Calculations on gaseous GaH3(SMe2) (name: (dimethyl sulfide)trihydridogallium) with binary-encounter-Bethe (BEB) theory on Hartree-Fock orbitals with an ωB97M-V threshold (remark: this method missed its lab check) yield a peak total electron-impact ionization cross section of 13.3 Å².